Simulation summary

Formula	Space group	System	Theory	Remark	Result
Ga3Te4	Fd-3m	-	DFT-PBE	-	density of states within about 0.4 eV of the Fermi level 0.325 states/eV per atom; shear modulus (Hill average) 11.45 GPa; Young's modulus (Hill average) 31.56 GPa; elastic constant C11 48.89 GPa; elastic constant C12 40.27 GPa; elastic constant C44 21.49 GPa
AlTa$_{3}$C$_{2}$	P6$_{3}$/mmc	nitrogen substituting for carbon, N doping level: 25%	DFT-PBEsol	-	density of states within about 0.4 eV of the Fermi level 0.286 states/eV per atom
Mn2SbAs	P-6m2	-	DFT-PBEsol	-	density of states within about 0.4 eV of the Fermi level 0.678 states/eV per atom; spin polarisation near the Fermi level -14.78 %; largest spin moment on one atom 2.979 μB
Al$_{3}$MgB$_{8}$	P6/mmm	-	PBE+D3(BJ)	doubtful	density of states within about 0.4 eV of the Fermi level 0.102 states/eV per atom